Task: estimate the DD-r²SCAN result for Sb on Si's site next to a vacancy of Si in diamond cubic Si [Fd-3m] (net spin 1 μB at charge 0 and 0 μB at charge -1, in a metastable form at charge 0) (remark: the spin is unsure; may be a broken-symmetry spin state; it has rearranged away from the named sites).
Answer: offset ΔQ of the potential energy curve minima for charge states 0 and -1 8.74 amu^½ Å and max. atomic displacement, 0/-1 0.70 Å

Q: What does HSE06 hybrid DFT give for a C interstitial (Cᵢ) in monoclinic hafnium(IV) oxide [P2₁/c, monoclinic] (total spin moment of 1 μB in the +1 charge state and 0 μB in the 0 charge state)?
A: The offset ΔQ of the potential energy curve minima for charge states +1 and 0 is 2.56 amu^½ Å and the max. atomic displacement, +1/0 is 0.26 Å.

Q: What does DD-r²SCAN give for Ca on Ga's site next to a vacancy of N in wurtzite GaN [P63mc] (net spin 0 μB at charge +2 and 1 μB at charge +1)?
A: The offset ΔQ of the potential energy curve minima for charge states +2 and +1 is 3.89 amu^½ Å and the max. atomic displacement, +2/+1 is 0.26 Å.

Task: estimate the HSE06 hybrid DFT result for interstitial W in 4H-SiC [P63mc] (net spin 1 μB at charge +3 and 0 μB at charge +2).
Answer: offset ΔQ of the potential energy curve minima for charge states +3 and +2 1.73 amu^½ Å and max. atomic displacement, +3/+2 0.11 Å

Task: estimate the HSE06 hybrid DFT result for a N-on-Si antisite defect (N_Si) in β-trisilicon tetranitride (total spin moment of 1 μB in the -2 charge state and 0 μB in the -3 charge state).
Answer: offset ΔQ of the potential energy curve minima for charge states -2 and -3 2.72 amu^½ Å and max. atomic displacement, -2/-3 0.50 Å

Q: What does HISS give for a substitutional Be impurity at the Si site (Be_Si) in alpha-quartz silicon(IV) oxide (total spin moment of 0 μB in the 0 charge state and 1 μB in the -1 charge state) (remark: the spin is unsure)?
A: The offset ΔQ of the potential energy curve minima for charge states 0 and -1 is 7.61 amu^½ Å and the max. atomic displacement, 0/-1 is 0.83 Å.

Task: estimate the DD-r²SCAN result for a pair made of a substitutional Hf impurity at the In site and an O vacancy (Hf_In–V_O) in InGaZnO₄ (indium gallium zinc oxide) [P2/m, monoclinic] (with cation ordering, the In site having 6 O at 2.19 Å on average and the O site 1 Ga + 3 In at 2.15 Å on average, spin moment 1 μB at charge +2 and 0 μB at charge +1, metastable form taken at charge +1) (remark: one charge is never the lowest (negative U); the pair isn't bound at some charges).
Answer: offset ΔQ of the potential energy curve minima for charge states +2 and +1 4.30 amu^½ Å and max. atomic displacement, +2/+1 0.25 Å